Simulation summary

compound & space group & case & method & result \\
\hline
Ba3ZrTi2O9 & Pmm2 & at 4 GPa & HSE06 & calculated minimum direct energy gap 4.010 eV \\
hcp copper & - & under biaxial strain of +2% in the (0001) plane, other dimensions fixed & PBEsol & N(E) within ~0.2 eV of E$_F$ 0.328 states/eV per atom; average band velocity magnitude at E$_F$ 9.916 10⁵ m/s; average in-plane normal stress (+ tensile, − compressive) 6.901 GPa \\
L10 FeNi & P4/mmm & (100)-plane biaxial strain: +1.5% & EAM (force field) & energy relative to the unstrained structure 4.445 meV atom⁻¹; average in-plane normal stress (+ tensile, − compressive) 4.072 GPa \\
Hf$_2$Sn$_2$S$_7$Se & P3m1 & - & HSE06@PBE & calculated minimum direct energy gap 1.949 eV \\
SnCu$_6$Ge & Pmm2 & - & PET-OMAD-S (machine-learned potential) & formation enthalpy -0.02 eV per atom \\
antiperovskite Na$_3$OCl & - & - & PBE+D3 & directionally averaged hole effective mass (harmonic mean) 1.705 mₑ \\
MnVAsSb & P3m1 & at 6 GPa & PBEsol & (V − V$_0$)/V$_0$ -5.447 % \\
PtCu3Al6 & Pm & -2% uniaxial strain along [001] & PET-MAD-S 1.6 (machine-learned potential) & mean atomic volume 14.8 Å^3/atom \\
In2Ga5P7 & R3m & +3% uniaxial strain along [1-100] & PBEsol & lattice constant a 4.011 Å; unit-cell parameter c 67.31 Å; mass per unit volume 4.307 g/cc; average nearest-neighbor distance 2.378 Å; d$_{min}$(In–first shell) 2.485 Å; maximum distance from In to its first-shell neighbors 2.539 Å \\
MgZn2SeTe2 & Imm2 & -0.8% biaxial strain in the (001) plane & PET-OMat-S+D3(BJ) (machine-learned potential) & energy relative to the unstrained structure 0.608 meV atom⁻¹; average in-plane normal stress (+ tensile, − compressive) -0.448 GPa \\
titanium oxydifluoride (TiOF$_2$) & P4/mmm & at 3 GPa & LDA & (V − V$_0$)/V$_0$ -1.885 % \\
GaIn$_2$Te$_2$Se & Immm & under uniaxial strain of +3% in the [010] direction & r2SCAN & maximum distance from Ga to its first-shell neighbors 3.146 Å; avg. transverse strain ε$_T$ -0.634 % \\
LiK$_5$Se$_3$ & P-62m & - & PBE+D3 & formation enthalpy -1.05 eV per atom \\
Ga$_3$InSb$_4$ & Pm & under uniaxial strain of -3% in the [001] direction & PBE & energy relative to the unstrained structure 5.860 meV atom⁻¹; σ$_{uniaxial}$ (tensile > 0) -1.971 GPa \\
Ti$_3$HfN$_4$Cl$_4$ & Cmm2 & - & HSE03 & calculated minimum direct energy gap 1.611 eV \\
Cu$_5$La & P6/mmm & keeping the LaPd$_5$ lattice & PBEsol & average nearest-neighbor distance 2.733 Å; d$_{avg}$ (Cu site to first-shell neighbours) 2.679 Å \\